Simulation summary

formula, space group, theory, weight gain in the first step of aluminum uptake [%]
Ta-Ni-Ru compound Ta2NiRu, "Fm-3m, No. 225", r2SCAN meta-GGA, 1.4
Ti2Ta2AlC3 MAX phase, -, r2SCAN meta-GGA, 10.4